Simulation summary

PBEsol + Landauer transport run on Ru-doped Σ9 (114)[1-10] symmetric tilt grain boundary in fcc Ir, substituted for Ir, areal solute concentration 3.19 atoms/nm² (remark: the same calculation in r2SCAN missed its lab check on pure metals' clean boundaries; a lower structure may exist; the solute hardly binds there; the solute's site lies off the boundary plane; may not be converged) finished: solute contribution to the specific grain boundary resistance = 0.012 fΩ m², specific resistance (resistance × area) = 0.555 fΩ m², electron reflection coefficient R (mean) = 53.4 %, Landauer conductance per unit area = 0.9623 ×10¹⁵ S/m²
ωB97M-V/SMD//B3LYP-D4 run on Si–N bond cleavage in water of the SiON model cluster Si(OSiH3)(NH2)2–NHSiH3 by HF with added HCl, with 3 extra water molecules treated explicitly, 1 mol L⁻¹ preassembled etchant, via an associative pathway (remark: this method missed its lab check; probably overstates the barrier, as another protonated group would leave first; ωB97M-V's Si-N barriers are far below those from measured etch rates) finished: in vacuo electronic energy contribution to the free energy of activation at 25 °C = 49.0 kJ mol⁻¹, continuum solvation contribution to the Gibbs energy of activation at 25 °C = -17.0 kJ mol⁻¹, vibrational zero-point term in the activation Gibbs energy at T = 25 °C = -6.9 kJ mol⁻¹, thermal enthalpy term in the activation free energy at 25 °C = -6.4 kJ mol⁻¹, entropic barrier −TΔS‡ at 25 °C = 14.6 kJ mol⁻¹
r²SCAN+rVV10 run on monoclinic (P21/c) ZrO2 with Ba on 6.25% of the cation sites and Nb on 12.5% of the cation sites, stress-free, one quasi-random Zr26Nb4Ba2O64 cell finished: average effective coordination number of Nb = 6.2, mean Nb bond length = 2.031 Å, average effective coordination number of Zr = 6.6, mean Zr bond length = 2.142 Å, average effective coordination number of Ba = 6.8, mean Ba bond length = 2.499 Å
DFT (PBEsol) run on As substituting for Si at the coincidence interface of Si-terminated CoSi2(111) with bcc Ta(110), area per solute 1.22 nm², surface cell ratio 5:8, relative rotation 24.7°, residual Ta strain 0.5% / -1.5% (remark: the same calculation in r2SCAN missed its lab check; an idealized interface, with no sites tried inside the Ta; the conductor would break within itself first) finished: solute-induced change in the work of separation per solute atom in the Rice-Wang model, solute on the CoSi2 side after fracture (negative = embrittling) = -1.06 eV
LAK on r²SCAN geometries run on Hf-substituted anatase TiO2 (I41/amd) ([Hf] = 9.1×10²⁰ cm⁻³, 3.12% of Ti sites), periodically repeated neutral dopants, lattice constants fixed at the undoped r2SCAN values, no SOC (remark: the same calculation in HSE06 missed its lab check) finished: computed change in E_g with doping (host-like valence edge to host-like conduction edge) = 0.032 eV
DFT (r2SCAN) run on a-InGaO (In:Ga = 1:2), Ga atom (bonded to 4 O; 2.77 Å from the defect) at interstitial H (charge +1; as a hydroxyl; nearest metals Ga at 2.5 Å, Ga at 2.6 Å, Ga at 2.8 Å, Ga at 2.9 Å and In at 3.1 Å) (remark: not checked against measurements; a learned potential made the glass; includes a lasting rearrangement of the glass; without the cell's charged background, about 0.2 eV higher per unit of positive charge; with the core hole its sign may differ) finished: Ga 1s binding energy shift without final-state effects, relative to the Ga average in the defect-free film = 0.28 eV, initial-state chemical shift of the Ga 1s XPS binding energy from the same atom's defect-free value = 0.19 eV
PBEsol ΔSCF on HSE06 geometries run on HfO2 on SiO2 (both amorphous), O atom (bonded to 4 Hf at 2.06 to 2.65 Å; 2.5 Å from the defect's centre; 5.2 Å into the amorphous HfO2 from the interface) at interstitial H (charge +1; 4.0 Å into the amorphous HfO2 from the interface) in a stack (remark: atoms' shifts narrowly missed their lab check; one small model of the interface; includes a wider rearrangement of the stack) finished: O 1s CLS vs. the same atom with the defect absent = -0.08 eV, O 1s ΔBE, initial-state part (with defect minus without, same atom) = -0.04 eV, final-state component of the O 1s CLS vs. the same atom in the defect-free cell = -0.04 eV
DD-r²SCAN + one-dimensional multiphonon theory with HSE06 coupling run on bixbyite Y2O3, Sc substitutional on Y, 6-fold O-coordinated Y site, mean distance 2.28 Å, total magnetic moment 1 μB for q = +1 and 0 μB for q = 0 (remark: the host also self-traps holes; from an extrapolated curve; such values missed their lab check badly, and real capture can be far faster) finished: direct NMP hole capture cross section, 300 K, charge state 0 = 6.2e-15 cm²
hybrid DFT (HSE06) run on HfZrO4 (Pc), Al on Hf's site next to La on Zr's site, polar orthorhombic phase, Hf and Zr in alternate (001) planes, charge -1, spin 1/2, about C1 symmetry, nucleus: O with 1 Hf at 2.11 Å, 1 O at 2.11 Å and 2 Zr at 2.14 to 2.18 Å, 2.11 Å from the atom with the most spin (remark: this charge is never the stable one) finished: atomic p spin population ρ_p (PAW sphere) = 0.402 electrons
DFT (r2SCAN) run on substitutional Si on the Zr site in amorphous Zr41Si11N48, site average (remark: a learned potential made the glass) finished: q_Bader(Si) = 2.90 e, volume of the Bader basin of Si = 4.5 Å3, Si magnetic moment = 0 μ_B, shortest interatomic distance from Si = 1.75 Å
DFT (r2SCAN) run on C on Si's site with added H near the interface of Si4O5N2 on Si(001), 3.5 Å into the Si from interface 1 (remark: one site in one model; not checked against measurements) finished: passivation energy E_pass vs. molecular H2 (E_F = E_v + E_g/2 of Si, exothermic if negative) = 0.03 eV
rev-vdW-DF2 run on surface step Ni(PF3)4(ads) → Ni(PF3)3(ads) + PF3(ads) on Ni/Si-terminated NiSi(111) with a preadsorbed N(CH3)2 coverage of 2.6 nm⁻², surface cell area 1.54 nm² (remark: this method missed its lab check on clean surfaces' barriers; no saddle was found on the path) finished: barrier along the proposed path, relative to the adsorbed reactant = 1.08 eV, barrier along the proposed path, relative to the gas-phase reactant = 0.60 eV
DFT (r2SCAN) run on non-crystalline In–Ga–Zn oxide with [In]:[Ga]:[Zn] = 4:2:3, O atom (bonded to 3 In and 1 Zn; 2.56 Å from the defect) at an O vacancy (charge 0; the missing O was bonded to 1 In, 1 Ga and 2 Zn; nearest metals Ga at 1.5 Å, Zn at 1.7 Å, Zn at 2.1 Å, In at 2.4 Å and Zn at 3.4 Å) (remark: such values missed their lab check; a learned potential made the glass) finished: ¹⁷O C_Q = 2.96 MHz, asymmetry η_Q of the quadrupole coupling tensor = 0.65
DFT (r2SCAN) run on extra Sn atom in H-free amorphous silicon oxycarbide with 9% C, mean of per-cell minimum-energy sites (remark: not checked against measurements; the glass is a bond-switching model) finished: (2+/0) level relative to the valence band maximum = 2.05 eV
r²SCAN+rVV10//rev-vdW-DF2 run on MoOI2_ads → MoOI_ads + I_ads on silicon-terminated Mo5Si3(110) (remark: the same calculation in rev-vdW-DF2 missed its lab check; the barrier may be too low, as DFT didn't follow the whole path) finished: activation energy from the adsorbed reactant = 1.21 eV
harmonic transition-state theory on rev-vdW-DF2 run on I loss from adsorbed cyclo[CH(SiI)CHCHCHCH] to give adsorbed cyclo[CH(Si)CHCHCHCH] and adsorbed I on Sc/Si-terminated ScSi(010) (axes ordered c < a < b) (remark: this method missed its lab check on barriers) finished: log10 k_fwd (s⁻¹) at 200 °C = 11.4, log10 k_fwd (s⁻¹) at 300 °C = 11.5, log10 k_fwd (s⁻¹) at 400 °C = 11.6, log10(k_rev/s⁻¹) at 300 °C, per site at unit coverages = -3.0
DFT (r2SCAN) run on Al substituting for Co at the coincidence interface of Si-terminated CoSi2(111) with N-terminated wurtzite AlN(000-1), ground-state solute site, one solute per 1.10 nm² of interface, lattice-matched at 9:13 surface cells with a 13.9° twist, AlN strained by 0.7% and 0.7% (remark: an idealized interface, with no sites tried inside the AlN) finished: distance between the aluminum solute and its closest nitrogen neighbor = 1.93 Å, distance between the aluminum solute and its closest silicon neighbor = 2.51 Å, Bader partial charge of the Al impurity atom = 2.08 e, Al solute Voronoi volume = 14.4 Å3
r²SCAN on HSE06 geometries run on tetragonal ZrSiO4 (I41/amd, no. 141), Si-site vacancy, charge 0, spin 1, about C1 symmetry, nucleus: O with 2 Zr at 1.97 Å, 2.44 Å from the atom with the most spin (remark: a lower, rearranged state exists; the state is in doubt) finished: C_Q(¹⁷O) = -0.81 MHz, Voronoi spin population of the atom = 0.055 electrons
optB88-vdW//rev-vdW-DF2 run on the reaction HCHO* → CH2* + O* on Mo(110) precovered with 2.3 (EtCp) per nm², 1.75 nm² cell (remark: the same calculation in rev-vdW-DF2 missed its lab check on clean surfaces' barriers) finished: activation energy from the adsorbed reactant = 0.47 eV, E_a of the reverse step, with the products adsorbed apart as the reference = 1.96 eV
optB88-vdW//rev-vdW-DF2 run on reaction Rh(EtCp)(cod)* → Rh(cyclo[CCH2CH2CHCHCH2CH2CH])(EtCp)* + H* on Rh(211) precovered with 7.9 O per nm², 1.78 nm² cell, cod: 1,5-cyclooctadiene (remark: the same calculation in rev-vdW-DF2 missed its lab check on clean surfaces' barriers; the layer rearranges into a higher form than its reference, and a lower one may exist) finished: activation energy from the adsorbed reactant = 1.06 eV, apparent activation barrier, referenced to the gas-phase reactant = -0.77 eV
r²SCAN with semicore states run on a-InZnO (In:Zn = 1:1), O atom (bonded to 4 In at 2.11 to 2.27 Å), undefected host, quenched structure no. 7 (remark: such values missed their lab check; a learned potential made the glass; the sign means little, as η is near 1) finished: ¹⁷O C_Q = 1.51 MHz
hybrid DFT (HSE06) run on HfO2 on InGaZn4O7 (both amorphous), O atom (bonded to 1 H at 0.97 Å and 2 Hf at 2.13 to 2.18 Å; bonded to the added H; 4.4 Å into the amorphous HfO2 from the interface) at an O vacancy with added H (charge +3; 5.1 Å into the amorphous HfO2 from the interface) in a stack (remark: one small model of the interface; includes a wider rearrangement of the stack; atoms move off their sites; the passivant doesn't stay bonded at the defect; the defect has rebonded away from its first site) finished: IAO-derived net atomic charge q(O) in the ground state = -0.76 e
G0W0@r²SCAN + r²SCAN relaxation energies run on wurtzite BeO (P63mc), Se on O's site (remark: an unsure finite-size correction; the carriers may be the host's own; a charge may not be stable; the host's gap may be too narrow; not converged with the cell's size; not checked against measurements) finished: (6+/4+) level relative to the valence band maximum = 0.92 eV
transition-state theory on PBEsol with r²SCAN+rVV10's prefactor run on isolated S adatom on clean wurtzite ZnO(10-10) (remark: the same calculation in r2SCAN+rVV10 missed its lab check on barriers; assumes that the spin changes freely along the path) finished: Γ_hop per path in the easiest direction at 25 °C = 1.9e-10 s⁻¹, Γ_hop per path in the easiest direction at 100 °C = 7.7e-06 s⁻¹, Γ_hop per path in the easiest direction at 250 °C = 1.4 s⁻¹, Γ_hop per path in the easiest direction at 400 °C = 1100 s⁻¹
transition-state theory on r²SCAN+rVV10 run on GaN(0001) surface with spectator H adatoms away from the reaction site, reaction GeH4(g) + NH2* → NH(GeH3)* + H2(g) (exchange with a surface group; the two bonds swap partners) at a surface Ga atom, 0.75 ML H coverage, H on an adjacent Ga, 1.05 nm² surface cell (remark: not checked against measurements; the surface rearranged as it relaxed) finished: log10(rate/s⁻¹) per free site from the gas at 1 Torr, 700 °C = 2.7, log10(rate/s⁻¹) per free site from the gas at 1 Torr, 900 °C = 2.7, log10(rate/s⁻¹) per free site from the gas at 1 Torr, 1100 °C = 2.8, log k (base 10, s⁻¹) relative to an intermediate as the starting state, T = 700 °C = 6.3, log k (base 10, s⁻¹) relative to an intermediate as the starting state, T = 900 °C = 7.4, log k (base 10, s⁻¹) relative to an intermediate as the starting state, T = 1100 °C = 8.2
rev-vdW-DF2//r²SCAN+rVV10 run on m-HfO2(-111) surface with mixed hydroxylation, 2.3 bridging and 2.3 terminal OH per nm², reaction O-ZnEt* + H2O → O-Zn(OH)* + C2H6 (co-reactant's ligand exchange; following O-H* + ZnEt2 → O-ZnEt* + C2H6; the grafted Zn is bonded to one O and one OH of the surface), 1.31 nm² surface cell (remark: not checked against measurements) finished: adsorption energy before reaction (negative if bound) = -1.20 eV, reaction energy from separated reactants to separated products = -1.04 eV, reaction energy to the adsorbed product state, referenced to the separated reactants, before desorption = -1.35 eV, desorption energy of the volatile product = 0.31 eV
rev-vdW-DF2 run on MoI4* dissociation to MoI3* + I* on the (112) face of Si-terminated tetragonal MoSi2 carrying 4.0 N(CH3)2 per nm², surface cell area 1.24 nm² (remark: this method missed its lab check on clean surfaces' barriers; the saddle has no imaginary mode on a rigid slab; the layer rearranges into a higher form than its reference, and a lower one may exist) finished: apparent activation barrier, referenced to the gas-phase reactant = 0.33 eV
hybrid DFT (HSE06) run on beta-Ga2O3, F–Be complex (F_O–Be_Ga), charge +1, spin 1/2, on the Ga site with 4 O at a mean 1.84 Å and the O site with 3 Ga at a mean 1.91 Å, about C1 symmetry, nucleus: Ga with 4 O at 1.81 to 1.93 Å, 1.93 Å from the atom with the most spin finished: C_Q(⁶⁹Ga) = 30.7 MHz, asymmetry of the EFG tensor = 0.89, Voronoi spin population of the atom = -0.007 electrons, s-orbital spin population in the atom's PAW sphere = -0.004 electrons, atomic p spin population ρ_p (PAW sphere) = -0.009 electrons, N_d↑ − N_d↓ in the atom's PAW sphere = 0.003 electrons
harmonic transition-state theory on RPBE//rev-vdW-DF2 run on the reaction SiHCl3* → SiHCl2* + Cl* on Si-terminated C54-TiSi2(111) precovered with 3.7 N(CH3)2 per nm², 1.36 nm² cell (remark: the layer rearranges into a higher form than its reference, and a lower one may exist; the barrier may be too high, as the path starts above the reactants' lowest state; the surface itself rearranges; only an estimate, as no saddle converged) finished: log10(k_rev/s⁻¹) at 300 °C, per site at unit coverages = -3.8
DFT (r2SCAN) run on amorphous In-Zn oxide (In:Zn = 2:1), O atom (bonded to 2 In and 2 Zn; 3.12 Å from the defect) at an O vacancy with one H 3.7 Å away (charge -1; as H on metal; the missing O was bonded to 1 In and 2 Zn; the metals nearest to the vacant site are Zn at 1.7 Å, In at 1.8 Å, Zn at 1.8 Å, Zn at 3.0 Å and In at 3.4 Å) (remark: not checked against measurements; a learned potential made the glass; it may ionize in a larger cell; metals trap two of the electrons, and in HSE06 such forms are almost never as stable as charge +1; without the cell's charged background, about 0.2 eV higher per unit of positive charge; with the core hole its sign may differ) finished: O 1s binding energy shift without final-state effects, relative to the O average in the defect-free film = -0.01 eV, initial-state chemical shift of the O 1s XPS binding energy from the same atom's defect-free value = -0.15 eV
RPBE on r²SCAN geometries run on cubic intermetallic ScAl (Pm-3m, no. 221), La diffusing by the vacancy mechanism, starting from La_Al + V_Al, lowest-energy pair with La moved to the Sc site (remark: not checked against measurements; the whole cell distorts, so it may depend on the cell's size; an upper bound; activation energies built on it missed their lab check) finished: E_m (3D) = 2.80 eV, peak energy of the highest impurity–vacancy exchange step, measured from the most strongly bound impurity–vacancy pair = 1.87 eV
r²SCAN+rVV10 run on clean In0.5Ga0.5As(110) surface after uptake of 11.0 Cl atoms/nm², 1.46 nm² surface cell (remark: a rebuilt layer, which a real surface needn't reach; the alloy is an ordered stand-in; this method missed its lab check on level shifts) finished: VBM of the upper half of the slab vs. vacuum = -7.19 eV, lowest unoccupied state in the upper half of the slab, referenced to the vacuum level = -5.85 eV